Simulation summary

crystal  space group  case  method  migration barrier (along [0 0 1]) [eV]  upper bound on the migration barrier (within the (1 0 0) plane) [eV]  upper bound on the migration barrier (in all three dimensions) [eV]
YF3  Pnma  C_i migration, orthorhombic, q = -2, unpaired electrons: 2  r²SCAN  0.87  0.97  1.19